Relaxed structures from a DFT study of the aqueous cleavage of the Si-Br bond of Si(SiH3)3-Br (a cluster model of silicon after a halogen's etch) by water; 1 further explicit water

They can include metastable forms and fragments. Learned potentials proposed many of the starting structures.

The reactants' complex (1 Br, 13 H, 2 O and 4 Si atoms, singlet), relaxed in B3LYP-D4 in a continuum of water:
20
pbc="F F F"
Si 1.996 -0.766 0.347
Si -0.04 -0.111 1.311
Si -0.17 2.152 1.909
Si -1.987 -1.007 0.353
Br 0.012 -1.069 3.463
O -0.191 0.888 -1.209
O 0.319 -0.837 -3.291
H 1.753 -1.708 -0.777
H 2.728 0.419 -0.167
H 2.851 -1.447 1.355
H -0.126 3.058 0.733
H -1.438 2.385 2.65
H 0.969 2.478 2.808
H -1.673 -1.691 -0.927
H -2.606 -1.994 1.275
H -2.972 0.075 0.095
H -0.007 0.291 -1.974
H 0.357 1.673 -1.36
H 0.726 -1.627 -2.898
H -0.501 -1.163 -3.696

The products' complex (1 Br, 13 H, 2 O and 4 Si atoms, singlet), relaxed in B3LYP-D4 in a continuum of water:
20
pbc="F F F"
Si -0.831 1.986 0.983
Si -0.504 -0.107 -0.038
Si -2.036 -1.735 0.691
Si -0.437 0.047 -2.381
Br 1.156 -1.899 3.162
O 3.157 0.487 -0.301
O 1.085 -0.683 0.408
H -0.781 1.849 2.461
H 0.224 2.935 0.543
H -2.162 2.506 0.578
H -1.482 -3.091 0.454
H -2.384 -1.564 2.122
H -3.263 -1.556 -0.129
H 0.668 0.948 -2.798
H -0.23 -1.296 -2.979
H -1.732 0.606 -2.845
H 3.287 0.408 -1.261
H 3.095 1.442 -0.129
H 1.971 -0.178 0.104
H 1.199 -1.104 1.355

An intermediate (1 Br, 13 H, 2 O and 4 Si atoms, singlet), relaxed in B3LYP-D4 in a continuum of water:
20
pbc="F F F"
Si 1.613 -1.811 -1.463
Si 0.28 -0.078 -0.633
Si 1.291 1.879 0.159
Si -2.011 -0.072 -1.109
Br 0.564 1.018 -3.061
O -1.477 0.527 2.658
O 0.019 -0.932 1.141
H 2.925 -1.28 -1.908
H 1.862 -2.846 -0.419
H 0.933 -2.465 -2.609
H 0.466 3.062 -0.194
H 2.644 2.037 -0.432
H 1.437 1.844 1.642
H -2.48 1.317 -1.344
H -2.805 -0.646 0.014
H -2.274 -0.888 -2.321
H -2.238 0.057 3.036
H -1.01 0.906 3.42
H 0.812 -1.224 1.624
H -0.553 -0.404 1.799
